DFT results

Compound & Space group & System & Functional & Remark & Result \\
\hline
Ba2MgS2I2 & I4/mmm & - & DD-RSH-CAM+SOC & - & calculated smallest direct gap 4.320 eV \\
Ba6S5Te & C2/m & - & RS-DDH+SOC & - & calculated smallest direct gap 3.324 eV \\
CdPbSnS3 & Pmn2_1 & - & HLE16 & doubtful & mean electron effective mass 0.32 electron masses \\
W3P2N & R32 & - & vdW-DF3-opt2 & doubtful: it includes the strain energy of another functional's geometry & formation energy -0.16 eV per atom \\
Rb2Na2SeTe & P4mm & - & DFT-LDA & doubtful & hole mass (harmonic mean over directions) 1.044 m_e \\
WSO2 & Cmmm & - & r2SCAN meta-GGA & - & formation energy -1.29 eV per atom \\
Pb4Cd2Se5Te & P-3m1 & +1.5% biaxial strain in the (0001) plane, other dimensions held & WC & - & energy relative to the unstrained cell 4.656 meV/atom; mean in-plane stress, positive in tension 1.804 GPa \\
TaWRu4Pt2 & C2/m & - & DFT (PBEsol) & - & lowest optical phonon at the zone centre (negative if imaginary) 47.94 cm⁻¹; electron-phonon coupling constant λ 0.401; electrons' mean free path at 300 K 6.969 nm \\
La2AgAuO6 & Pm & - & r2SCAN meta-GGA & - & mean electronic relative permittivity 5.782; long-wavelength refractive index (mean over directions) 2.405 \\
Ta2Tl & I4/mmm & - & DFT (PBEsol) & - & volume 19.1 Å³ per atom \\
La2Pd2PBiO2 & P4mm & at 2.5 GPa & r2SCAN meta-GGA & - & change in volume -3.126 % \\
ZrTiTe4 & P2/m & -1.2% biaxial strain in the (100) plane & DFT-LDA & - & lowest optical phonon at the zone centre (negative if imaginary) 85.83 cm⁻¹ \\
ZrSSe & P2_1/m & -1.5% biaxial strain in the (100) plane & optPBE-vdW & - & energy relative to the unstrained cell 5.064 meV/atom; mean in-plane stress, positive in tension -2.113 GPa \\
LaFeF6 & Fm-3m & - & DFT (PBEsol) & - & Poisson's ratio (Hill average) 0.340 \\
ZrAl7 & Fm-3m & - & HSE06 hybrid DFT & - & calculated band gap 0.00 eV \\
HfTiVN3 & P3m1 & - & WC & - & volume 9.9 Å³ per atom \\
MgTiF6 & C2/m & - & r2SCAN meta-GGA & - & mean electronic relative permittivity 2.190; long-wavelength refractive index (mean over directions) 1.480 \\
LaO & Fm-3m & - & PET-OMAD-S (machine-learned potential) & - & shear modulus (Hill average) 78.20 GPa; Young's modulus (Hill average) 196.5 GPa; elastic constant C11 256.7 GPa; elastic constant C12 73.51 GPa; elastic constant C44 70.37 GPa; highest zone-centre vibration of the computed cell 271.2 cm⁻¹ \\
Hf2WN3 & I4/mmm & - & HISS & - & volume 11.1 Å³ per atom \\
Ba2Sr2ZnCd & Amm2 & - & PET-MAD-S 1.6 (machine-learned potential) & - & bulk modulus 16 GPa \\
LiNbOsSi & F-43m & - & HSE03 & - & calculated smallest direct gap 2.058 eV; hole mass (harmonic mean over directions) 0.447 m_e \\
TaRu2Al & I-4m2 & - & r2SCAN+rVV10 & - & formation energy -0.43 eV per atom \\
Cs2PtS2 & Immm & - & HSE06 hybrid DFT & - & volume 29.3 Å³ per atom \\
NbCdGa2 & P4/mmm & - & PET-OMat-S (machine-learned potential) & - & lowest optical phonon at the zone centre (negative if imaginary) 101.8 cm⁻¹ \\